* reaction SiCl4* → SiCl3* + Cl* on Si-terminated IrSi(011) (axes b < a < c) precovered with 3.8 PF3 per nm², simulation cell of 1.57 nm² in the surface plane: harmonic transition-state theory on optB88-vdW//rev-vdW-DF2 (remark: the same calculation in rev-vdW-DF2 missed its lab check on clean surfaces' barriers; may be too fast, as any rise to the separated fragments isn't counted) log10 of the forward rate constant in s⁻¹ (200 °C) -3.5, log10 of the forward rate constant in s⁻¹ (300 °C) -0.8, log10 of the forward rate constant in s⁻¹ (400 °C) 1.1, log10 of the reaction probability per collision from the gas (300 °C, if the layer doesn't block it) -11.7
* indium phosphide, silicon-phosphorus pair (SiIn–PIn), charge +2, spin 1/2, about Cs symmetry, nucleus: In with 4 P at 2.55 to 2.62 Å, 6.15 Å from the atom with the most spin: hybrid DFT (HSE06) (remark: the isotropic part lacks core polarization) principal ¹¹⁵In hyperfine value (smallest in size) 91.5 MHz, principal ¹¹⁵In hyperfine value (middle in size) 92.1 MHz, principal ¹¹⁵In hyperfine value (largest in size) 117 MHz
* gallium zinc oxide (amorphous, 1 Ga per 5 Zn), O atom (of a hydroxyl; neighbours Zn at 2.00 Å (which has 3 O), Zn at 2.10 Å (4 O), Zn at 2.20 Å (5 O); H at 0.990 Å; 0.99 Å from the defect) at interstitial H (charge -1; as a hydroxyl; nearest metals Zn at 2.3 Å, Zn at 2.4 Å, Zn at 2.6 Å, Ga at 2.6 Å and Zn at 2.6 Å): LAK ΔSCF on r2SCAN geometries (remark: a learned potential made the glass; metals trap two of the electrons, and in HSE06 such forms are almost never as stable as charge +1; includes a lasting rearrangement of the glass; without the cell's charged background, about 0.2 eV higher per unit of positive charge) core-level O 1s binding-energy shift (relative to its element's mean in the defect-free film) 0.85 eV
* monoclinic HfO2 (-111) surface after fluorination (18.3 × 10¹⁴ F atoms/cm²), surface Hf atom (bonded to 4 F and 4 O; 2.2 Å below the adsorbate-free surface's top heavy atom) beside intact adsorbed PH3, areal coverage of 0.76 per square nanometer: r2SCAN+rVV10 (remark: the surface is metastable, as it has a lower form; a bond of the surface opens) shortest bond length Hf-F 1.90 Å, longest bond length Hf-F 2.22 Å, shortest bond length Hf-O 2.10 Å, longest bond length Hf-O 2.40 Å
* non-crystalline In2O3, reaction In-O + NH3 → In-NH2 + H-O of one molecule with one In-O bond, for a single typical 2.24 Å bond, target In 6-fold coordinated by O, leaving O 4-fold by In at 99°, 100° and 103° to the bond: transition-state theory on r2SCAN+rVV10 (remark: not checked against measurements; a learned potential made the glass; other bonds change too; may be several orders of magnitude too high; the search is unsure in glasses with a metal; includes the molecule's move from another atom, where it may react more easily; rough, as the saddle's unstable mode wasn't resolved; the attacked bond doesn't fully break; no tunnelling or back reaction) log10 of the rate constant in s⁻¹ (once the molecule is beside the bond, 25 °C) -1.9
* uncovered (0001) face of ruthenium, C atom (bonded to 3 H and C; C-C 1.50 Å; one of 2 alike) of intact adsorbed (3-aminopropyl)triethoxysilane, areal coverage of 0.63 per square nanometer: PBEsol ΔSCF on r2SCAN+rVV10 geometries (remark: its lab check passed, but had no case like this) core-level C 1s binding energy (from the Fermi level, calibrated to one measured line) 284.95 eV
* (001) face of silicon (2×1 structure, rest of the surface covered with H), band of the Ge-H stretch of GeH bonded to three Si (one mode per cell) at the reacting site after the step H2O(g) → OH* + H* (at the two atoms of one dimer (bare Si and bare Ge)), lateral cell size 2.4 nm²: r2SCAN+rVV10 (remark: not checked against measurements; the product may have lower forms) infrared intensity (per cell, field normal to the surface) 25 km/mol
* bare diamond(100), with symmetric dimers (2×1), reacted EtSH (split into C2H5S (on C) and H (on C)), coverage 0.99 per nm²: r2SCAN on r2SCAN+rVV10 geometries (remark: other products may be lower) shift of the vacuum level by the adsorbate (relative to the adsorbate-free surface) -0.60 eV
* reaction MoH2Cp2* + H* → MoH2(Cp)* + CpH* on Mo/N-terminated β-Mo2N(001): harmonic transition-state theory on RPBE//rev-vdW-DF2 (remark: an adsorbate's ring lies on the surface, and has nearly left its metal; the saddle is only one stage's, and another may be higher; DFT didn't follow the whole path) log10 of the forward rate constant in s⁻¹ (200 °C, per site at unit coverages) -2.4, log10 of the forward rate constant in s⁻¹ (300 °C, per site at unit coverages) 0.3, log10 of the forward rate constant in s⁻¹ (400 °C, per site at unit coverages) 2.3
* OH-terminated 4H-SiC(0001), one OH per outermost Si atom, ordered monolayer of the aminosilane C15H36N2Si (O-H* + R-SiMe2(NMe2) → O-SiMe2R* + HNMe2, R = 11-aminoundecyl): optB88-vdW on rev-vdW-DF2 geometries (remark: this kind of calculation missed its lab check; on the hexagonally stacked one of this polytype's two terraces) packing density with the lowest energy per molecule (out of 2.04, 2.44 and 3.05) 2.04 molecules/nm²
* gaseous NbF4(NHtBu), name: (tert-butylamido)tetrafluoroniobium: G0W0@ωB97X-D3(BJ)//ωB97X-D3(BJ) (remark: not checked against measurements) binding energy of occupied level 19 (counted from the highest, with levels of like energy grouped) 17.0 eV, binding energy of occupied level 20 (counted from the highest, with levels of like energy grouped) 17.2 eV, binding energy of occupied level 21 (counted from the highest, with levels of like energy grouped) 19.2 eV, binding energy of occupied level 22 (counted from the highest, with levels of like energy grouped) 22.9 eV, binding energy of occupied level 23 (counted from the highest, with levels of like energy grouped) 24.8 eV, binding energy of occupied level 24 (counted from the highest, with levels of like energy grouped) 28.0 eV
* α-AlF3(11-20), top Al atom (originally bonded to 5 F) carrying 3 Me2amd (the surface has 3 F fewer; Me2amd = N,N'-dimethylacetamidinate), 1.39 nm² cell: r2SCAN+rVV10 (remark: a state may be metastable) Bader charge of the Al atom 2.59 e, total Bader charge of the ligands -2.35 e, outward displacement of the Al atom 0.44 Å, length of the Al atom's shortest bond to the surface 1.81 Å, number of the Al atom's remaining bonds to the surface 3
* Os monomer on Au(111): transition-state theory on PBEsol with r2SCAN+rVV10's prefactor (remark: the same calculation in r2SCAN+rVV10 missed its lab check on barriers) rate per path of hopping in the easiest direction (25 °C) 2.6e+10 s⁻¹, rate per path of hopping in the easiest direction (100 °C) 6.3e+10 s⁻¹
* silver substituted for titanium at the (113) twin boundary in C54-structured TiSi2, A = 0.72 nm² per solute, unit cell set with c > b > a: RPBE (remark: not checked against measurements) segregation energy from a substitutional site in bulk TiSi2 (negative if bound) (most stable site) -1.44 eV
* cubic ruthenium aluminide in #221, interstitial-interstitial C–H complex, CsCl type structure, 108-site supercell, 1.99 Å apart, sharing 3 host neighbours, C beside 2 Al and 4 Ru, H beside 2 Al and 2 Ru: DFT (r2SCAN) change in the relaxation volume on pairing 0.0 Å³, largest displacement of a host atom 0.46 Å, Bader charge of C -1.48 e, shortest C-Al distance 1.92 Å, Bader charge of H -0.46 e, shortest H-Al distance 1.71 Å
* monoclinic zirconium dioxide, iridium replacing zirconium (IrZr), charge 0, spin 1/2, about C1 symmetry, nucleus: Zr with 7 O at 2.06 to 2.32 Å, 3.36 Å from the atom with the most spin: hybrid DFT (HSE06) (remark: not checked against measurements) quadrupole coupling eQVzz/h of ⁹¹Zr -25.0 MHz, field-gradient asymmetry η 0.33
* clean Pt(111) single-crystal surface, ordered monolayer of the alkyne C6H10 (R-C≡CH → RCC* + ½ H2, R = butyl): optB88-vdW on rev-vdW-DF2 geometries (remark: this kind of calculation missed its lab check; at one density or more, includes a rearrangement of the surface) packing density with the lowest energy per molecule (out of 3.75, 4.28 and 5) 4.28 molecules/nm²
* clean Rh(111) single-crystal surface, ordered monolayer of the alkyne C10H18 (R-C≡CH → RCC* + ½ H2, R = octyl), packing density 4.6 molecules/nm², 2 per supercell: rev-vdW-DF2 (remark: this kind of calculation missed its lab check) monolayer thickness (from the uncoated surface's top atom to the molecules', not counting H) 10.2 Å
* normal Si–Si bond plus 2 extra H atoms near the interface of SiO2 with Si0.5Ge0.5(001) pseudomorphically strained to Si, d_int = 1.6 Å (in Si0.5Ge0.5, from interface #1): DFT (r2SCAN) (remark: one site in one model; shallow levels aren't counted; includes a wider rearrangement of the stack; its depth differs with its charge) stable charge across the gap of Si0.5Ge0.5 0.00 e
* one W atom adsorbed on the Mo(110) slab with an applied equibiaxial tensile strain of 1.5%: DFT (PBEsol) (remark: not checked against measurements) hopping diffusion barrier in the easiest direction 0.727 eV
* α-cristobalite SiO2(101) surface with 4.9 single silanol groups per nm², band of the O-H stretch of OH bonded to Si (one mode per cell) at the reacting site before the step O-SiMe3* + SiH2Cl2 → O-SiH2Cl* + SiMe3Cl (earlier: SiMe3(NMe2) binds at O-H and loses NMe2 as HNMe2), lateral cell size 1.6 nm²: DFT (PBEsol) mean length of the stretching bonds 0.975 Å
* P at the Σ13 (510)[001] symmetric tilt grain boundary in fcc Cu, one solute atom per 0.98 nm²: RPBE (remark: only its sign in r2SCAN was checked against measurements) Rice-Wang change in the work of separation per solute atom (negative if embrittling) (solute at its most stable site on either fracture surface) -0.64 eV
* theta-aluminum oxide in #12, hydrogen-gallium pair (H_i–Ga_Al), charge 0, spin 1/2, on the Al site with 4 O at a mean 1.77 Å, about C1 symmetry, nucleus: O with 3 Al at 1.77 to 1.88 Å, 2.22 Å from the atom with the most spin: PBEsol on HSE06 geometries (remark: this charge is never the stable one) isotropic ¹⁷O hyperfine coupling a -38.0 MHz, axial ¹⁷O hyperfine coupling b (A∥ = a + 2b) -6.95 MHz, quadrupole coupling eQVzz/h of ¹⁷O 2.74 MHz, net spin on the atom (in its Voronoi cell) 0.042 electrons
* added carbon atom in amorphous Ru37Ta37N26, in one cell, at the most stable site, with nearby atoms Ru 2.08, Ta 2.08, Ru 2.10, Ru 2.11, Ta 2.24, Ta 2.28 Å away, without zero-point energy: PBEsol on rescaled r2SCAN geometries (remark: not checked against measurements; a cell of the glass isn't fully settled; a learned potential made the glass) solution energy at the most stable site (per atom, from diamond) -0.68 eV
* the gas-phase dissociative ionization e⁻ + ZnCl(OAc) → Zn(OAc)⁺ + Cl + 2 e⁻: CCSD(T)//ωB97X-D3(BJ) (remark: not checked against measurements) thermochemical threshold energy at 0 K 12.43 eV
* N/Ge(100), coverage 12.5 N nm⁻², adsorbed on the clean p(2×2) buckled-dimer reconstruction, lateral cell area of 1.28 nm²: rev-vdW-DF2//r2SCAN+rVV10 (remark: a rebuilt layer, which a real surface needn't reach; r2SCAN+rVV10 missed its lab check on level shifts) shift of the vacuum level from the unmodified surface (against the potential deep in the slab) 0.07 eV
* rutile SnO2 in P42/mnm, Ru on Sn's site, charge +1, spin 3/2, about D2h symmetry, nucleus: Sn with 6 O at 2.06 to 2.13 Å, 3.74 Å from the atom with the most spin, mean of 4 alike: PBEsol on HSE06 geometries net spin on the atom (in its Voronoi cell) 0.003 electrons
* MoP in P-6m2, Mn migration by the vacancy mechanism, on Mo's site, paired with a vacancy of Mo: optB86b-vdW on r2SCAN geometries (remark: the same calculation in r2SCAN missed its lab check) activation energy of diffusion at a fixed vacancy concentration 3.70 eV
* aluminum nitride, titanium-hafnium pair (TiAl–HfAl), charge +1, spin 1/2, about Cs symmetry, nucleus: Al with 4 N at 1.86 to 1.89 Å, 3.24 Å from the atom with the most spin, mean of 2 alike: PBEsol on HSE06 geometries quadrupole coupling eQVzz/h of ²⁷Al -3.22 MHz, net spin on the atom (in its Voronoi cell) 0.007 electrons
* gallium zinc oxide (amorphous, 2 Ga per 1 Zn), O atom (bonded to 3 Ga at 1.86 to 1.89 Å), quenched structure 5, no defects: LAK on r2SCAN geometries (remark: such values missed their lab check; a learned potential made the glass) quadrupole coupling C_Q of ¹⁷O 5.14 MHz
* Th diffusion along the coincidence interface of Ir(111) with N-terminated wurtzite AlN(000-1), matched at 4:3 surface cells, rotated by 30°, AlN strained by 1% and 1%: RPBE (remark: the same calculation in r2SCAN missed its lab check; an idealized interface; may depend on the cell's width) activation energy including any defect formation (along [-101]) 2.93 eV, activation energy including any defect formation (along [1-21]) 2.93 eV, activation energy in the easiest direction minus the bulk's 0.07 eV, activation energy in the easiest direction minus the bulk's, plus the segregation energy -4.08 eV
* disilicon dinitride oxide, O PKA, sinoite structure, axes c < b < a, PKA bonded to 2 Si, 200-atom supercell, 0 K, recoil about 3° off [010] and 74° from the nearest bond direction, impact parameter 1.6 Å to the Si atom 0.4 Å ahead, single trajectory at 18.8 eV PKA energy: r2SCAN molecular dynamics potential energy over the perfect crystal's (at 312.31 fs) 11.21 eV